Simulation summary

At the r2SCAN+rVV10 level, neopentane adsorbed on α-cristobalite SiO2(101) with 4.9 single silanols per nm² (undissociated, 0.61 molecules/nm²) (remark: this method missed its lab check) shows an E_ads (negative for stable adsorption) of -0.34 eV.
At the HSE06-D3//r2SCAN+rVV10 level, HfBr4/diamond(100)-(2×1) with one H on every dimer atom (undissociated, 0.99 molecules/nm²) (remark: not checked against measurements) shows an E_ads (negative for stable adsorption) of -0.59 eV.
According to r2SCAN+rVV10, tBuCOOH adsorbed on hydroxylated anatase TiO2(001), with 4.7 terminal OH per nm² (undissociated, 0.78 molecules/nm²) (remark: not checked against measurements; the real surface's reconstruction is left out) has an E_ads (negative for stable adsorption) of -1.07 eV.
At the ωB97M-V//r2SCAN+rVV10 level, dicobalt hexacarbonyl tert-butylacetylene adsorbed on Si(100)-(2×1), with one OH and one H on each dimer, and every OH on the same side of the row (undissociated, 0.42 molecules/nm²) (remark: not checked against measurements) shows an E_ads (negative for stable adsorption) of -0.81 eV.
According to r2SCAN+rVV10//rev-vdW-DF2, HCOOH adsorbed on Mo(110) with an Br precoverage of 5.3 nm⁻² (1.12 nm² of surface per periodic cell) (remark: the same calculation in rev-vdW-DF2 missed its lab check on clean surfaces; the layer rearranges into a higher form than its reference, and a lower one may exist) has an adsorption energy (negative values indicate binding) of -1.29 eV and a change in adsorption energy relative to the clean surface (positive = weaker binding) of 0.64 eV.
At the RPBE level, NH3 adsorbed on the clean Al(111) surface (undissociated, 0.91 molecules/nm²) (remark: the same calculation in r2SCAN+rVV10 missed its lab check) shows an E_ads (negative for stable adsorption) of -0.40 eV.
At the HSE06-D3//r2SCAN+rVV10 level, PhSH adsorbed on hydroxylated monoclinic ZrO2(-111), with 4.5 bridging OH per nm² (coverage 0.75 per nm², intact) (remark: not checked against measurements; at best metastable, as a reacted form is lower in r2SCAN+rVV10) shows an E_ads (negative for stable adsorption) of -1.30 eV.
At the vdW-DF2 level, SiMe3(OMe) adsorbed on bare cubic TaN(100), distorted (undissociated, 0.65 molecules/nm²) (remark: the same calculation in r2SCAN+rVV10 missed its lab check; the thin slab distorts; the surface is metastable, as it has a lower form; at best metastable, as a reacted form is lower in r2SCAN+rVV10) shows an E_ads (negative for stable adsorption) of -0.79 eV.
According to vdW-DF2, HCl adsorbed at the bare (110) facet of IrO2 (undissociated, 0.83 molecules/nm²) (remark: the same calculation in r2SCAN+rVV10 missed its lab check; the search probably missed a loosely bound state; distant slab atoms move, so it may depend on the cell's size; the thin slab distorts; at best metastable, as a reacted form is lower in r2SCAN+rVV10; a bond of the surface opens) has an E_ads (negative for stable adsorption) of 2.72 eV.
At the rev-vdW-DF2 level, CH2CCHCCH adsorbed on the Al-terminated RuAl(100) surface (remark: this method missed its lab check) shows an adsorption energy (negative values indicate binding) of -3.07 eV and a ΔEf [CH4(g)/H2(g) reference] of 6.30 eV.
At the rev-vdW-DF2 level, HfI4 adsorbed on bare NiSi(010), in the setting Pnma, whose b is the shortest axis (coverage 0.89 per nm², intact) (remark: not checked against measurements; may include a relaxation of the slab itself; partly dissociated, with a bond stretched by over 18%; the thin slab distorts; the surface is metastable, as it has a lower form; at best metastable, as a reacted form is lower in r2SCAN+rVV10) shows an E_ads (negative for stable adsorption) of -2.60 eV.
According to r2SCAN+rVV10, HexSH adsorbed on β-Si3N4(0001) with 6.0 F and 6.0 NH per nm² (undissociated, 0.67 molecules/nm²) (remark: not checked against measurements) has an E_ads (negative for stable adsorption) of -0.67 eV.
According to rev-vdW-DF2, H2 adsorbed on Ir(111) with an F precoverage of 7.8 nm⁻² (1.03 nm² of surface per periodic cell) (remark: this method missed its lab check on clean surfaces; an adsorbed state may be short-lived) has an adsorption energy (negative values indicate binding) of -0.72 eV.
According to HSE06-D3//r2SCAN+rVV10, Hf(NEtMe)4 adsorbed on bare β-Ga2O3(010) (undissociated, 0.49 molecules/nm²) (remark: not checked against measurements; partly dissociated, with a bond stretched by over 18%; the surface is metastable, as it has a lower form; a bond of the surface opens) has an E_ads (negative for stable adsorption) of -5.23 eV.
At the RPBE//rev-vdW-DF2 level, adsorbed CH3Br on Al/Sc-terminated Al3Sc(111) (remark: the same calculation in rev-vdW-DF2 missed its lab check) shows an adsorption energy (negative values indicate binding) of -0.15 eV and a formation energy taking CH4(g), HBr(g) and H2(g) as reference states of 0.69 eV.
According to r2SCAN+rVV10, NiCp2 adsorbed on fluorinated α-Al2O3(0001), with 15.3 bridging F per nm² (coverage 0.73 per nm², intact) (remark: not checked against measurements) has an E_ads (negative for stable adsorption) of -0.41 eV.